crystal & symmetry & system & method & result \\
\hline
tetragonal Pt5GaP & P4/mmm, tetragonal & Pt_i⁰ defect, 28-atom cell & r2SCAN+SOC & density of states within about 0.4 eV of the Fermi level 0.337 states/eV per atom \\
tetragonal LaZnGa3 & I4mm, tetragonal & Zn_i⁰ defect, 25-atom cell & PBEsol & density of states within about 0.4 eV of the Fermi level 0.324 states/eV per atom \\
cubic Sr4SbTe3 & Pm-3m, cubic & Pb_Sb defect, 1 in 4 & r2SCAN+rVV10 & density of states within about 0.4 eV of the Fermi level 0.457 states/eV per atom \\
monoclinic VSn3S4Se4 & P2/m, monoclinic & Bi_S defect (next to 3 Sn), 1 in 8 & r2SCAN+D3(BJ) & density of states within about 0.4 eV of the Fermi level 0.216 states/eV per atom; spin polarisation near the Fermi level 47.70 %; net spin moment of the cell 3.074 μB; largest spin moment on one atom 1.675 μB \\
rhombohedral Nb3Mo3PtAl & R3, rhombohedral & Zn_Al defect, 1 in 4 & PBEsol & density of states within about 0.4 eV of the Fermi level 1.061 states/eV per atom \\
cubic PdNi4In & F-43m, cubic & Cu_Ni defect, 6.25% Cu & r2SCAN & density of states within about 0.4 eV of the Fermi level 1.032 states/eV per atom \\
tetragonal Ca2Pt4AgGa3 & P-4m2, tetragonal & V_Pt⁰ defect (site 1 of 3), 30-atom cell & optB88-vdW & density of states within about 0.4 eV of the Fermi level 0.395 states/eV per atom \\
orthorhombic CaNi5Al7 & Imm2, orthorhombic & Ca_Al⁰ defect (next to 6 Al and 4 Ni), 26-atom cell & HSE06 & density of states within about 0.4 eV of the Fermi level 0.352 states/eV per atom \\